Computed values

r2SCAN gives the tantalum tungsten sulfide Ta3WS6 (space group R3) a computed energy band gap of 0.0 eV.

r2SCAN gives 9R-BaRuO3 (space group R-3m) (+1% (0001) biaxial strain) a density of states within about 0.4 eV of the Fermi energy of 0.600 states/eV per atom, an E(ε) − E(0) of 1.655 meV per atom and an average of the two in-plane principal stresses (tension taken as positive) of 2.208 GPa.

LDA predicts that C12H11Cl3CoN6 (space group P-1) (at 2 GPa) has a largest local magnetic moment (spin contribution) of 2.284 μ_B.

r2SCAN+D3(BJ) predicts that SnH3BrClF (space group Pnma) (remark: without LO-TO splitting) has a highest-frequency Γ mode without LO–TO splitting of 2017 cm⁻¹.

MACE-MPA-0+D3(BJ) (machine-learned potential) gives Cd2 Lu1 O2 P2 Y1 (space group P2/m) a mean atomic volume of 18 Å³ per atom.

r2SCAN+rVV10 gives the rubidium tantalum telluride Rb3TaTe4 (space group I-43m) (+3.6% biaxial strain parallel to (001), zero out-of-plane strain) an average electron effective mass of 0.83 m0.

r2SCAN gives Ti6CoPt (space group I4/mmm) (-1% biaxial strain in the (001) plane) a mean atomic volume of 15 Å³ per atom.

rev-vdW-DF2 gives HfRuBr6 (space group P-31m) (remark: without LO-TO splitting) a highest-frequency Γ mode without LO–TO splitting of 246 cm⁻¹.